Computed values

[DFT (r2SCAN)] Cd2AgCCl [Imma], ordered, space group Ima2: heat of formation = 0.16 eV/atom
[MACE-MPA-0 (machine-learned potential)] TaScCa2O6 [I4/m]: heat of formation = -3.33 eV/atom